DFT results

* triclinic Rb4CuSi2O7 [P-1], nitrogen replacing oxygen (site 3 of 4), 1-in-14 replacement: r²SCAN net μ_spin per cell 3 μ_B, largest local magnetic moment (spin contribution) 0.624 μ_B
* tetragonal Ti2As [I4/mmm], (001)-oriented surface, 21.1 Å thick film: DFT-LDA (remark: doubtful: it includes the strain energy of another functional's geometry) surface energy σ 1.75 J m-2
* orthorhombic AuAg [Imma], (001)-oriented surface, 14.2 Å thick film: r²SCAN mean nearest-neighbour (NN) spacing 2.882 angstrom, slab thickness d between the centres of the outermost atoms 12.35 angstrom, separation of the closest pair of atoms 2.851 angstrom
* rhombohedral Te2Se [R3m], antimony replacing selenium, 1-in-16 replacement: rVV10 substitutional energy 0.71 eV
* cubic MgYNi4 [F-43m], neutral nickel-on-yttrium antisite defect, 24-atom supercell, elemental reference states: rVV10 E_f 2.55 eV
* tetragonal YNi2Cu4 [I4/mmm]: mBEEF D(E) averaged from about 0.2 eV below to about 0.2 eV above E_F 0.464 states/eV per atom
* TiV5W2 [I4/mmm], Zr substituting for Ti, 1 in 4: TM (remark: doubtful: it includes the strain energy of another functional's geometry) substitutional energy 0.72 eV
* orthorhombic Rb2CoS2 [Ibam]: HSE (remark: not the ground state) calculated largest spacing between adjacent energy levels near the Fermi level 2.833 eV, calculated E_gap (HOMO-LUMO) 2.833 eV, largest local magnetic moment (spin contribution) 2.595 μ_B
* Ti5Si [Cmmm], (100) surface, 9.8 Å film: HISS calculated energy gap 0.00 eV
* hexagonal TiCrC2 [P63/mmc], neutral chromium vacancy, 32-atom supercell, elemental reference states: MS1 (remark: doubtful: it includes the strain energy of another functional's geometry) E_f 4.70 eV
* MnNi3 [I4/mmm], (100) surface, 5.3 Å film: HSE D(E) averaged from about 0.2 eV below to about 0.2 eV above E_F 0.245 states/eV per atom, spin polarization near E_F -19.77 %, largest local magnetic moment (spin contribution) 4.193 μ_B
* monoclinic BaCaCuO3 [C2/m]: r2SCAN+D3(BJ)-ATM formation enthalpy -2.31 eV atom⁻¹
* tetragonal SrGaN [P4/nmm]: r²SCAN D(E) averaged from about 0.2 eV below to about 0.2 eV above E_F 0.164 states/eV per atom
* cubic PdAuIn2 [Fm-3m], (110)-oriented surface, 7.0 Å thick film: r²SCAN work function φ 4.48 eV
* rhombohedral MgTi3O6 [R-3], (11-20)-oriented surface, 7.7 Å thick film: HISS calculated min. direct gap 1.307 eV
* trigonal Ca2In2S5 [P-3m1], two-dimensional crystal, 1-layer slab: HSE06+D3 mean nearest-neighbour (NN) spacing 2.544 angstrom, thickness between the outermost atoms 13.15 angstrom, lattice parameter along the a axis 4.009 angstrom